Formula & Symmetry & System & Theory & Remark & Result \\
\hline
Ti4InCN2 & P-6m2 & - & GFN1-xTB (tight binding) & - & B$_0$ 244 GPa \\
orthorhombic CuSnAgIn & Pmm2 & - & DFT-r2SCAN & - & k at 589 nm 5.134; index of refraction at 193 nm 0.661; k at 193 nm 1.847 \\
orthorhombic TaGe$_2$ & Pnma & on the lattice of MoGe2 & MACE-MPA-0 (machine-learned potential) & - & B$_0$ 211 GPa \\
orthorhombic CoNiInSb & Pmma & +3% biaxial strain in the (100) plane & MACE-MPA-0 (machine-learned potential) & - & strain energy per atom 13.65 meV/atom; mean in-plane normal stress in the tension-positive convention 4.062 GPa \\
tetragonal ordered PtNiGe$_{0.5}$Si$_{0.5}$ & P4mm & - & DFT-r2SCAN & - & V/N 13.1 A^3/atom \\
C4H7BrINS2 & Cc & at 3 GPa & PET-OMAD-S+D3(BJ) (machine-learned potential) & without LO-TO splitting & highest phonon wavenumber at q = 0 (without LO–TO splitting) 3087 cm⁻¹ \\
cubic Au$_2$CoSn & Fm$\bar{3}$m & - & optB88-vdW & not the ground state & electronic density of states near the Fermi level (within about 0.2 eV) 1.187 states/eV per atom; mean magnitude of the group velocity on the Fermi surface 2.558 10⁵ m/s; spin polarization ratio near the Fermi energy -64.68 %; largest local spin magnetic moment μ$_{spin}$ 1.400 μ_B \\
triclinic C$_8$H$_9$ClN$_2$O$_3$ & P$\bar{1}$ & - & HSE03+SOC & doubtful & directionally averaged hole effective mass (harmonic mean) 4.154 m0 \\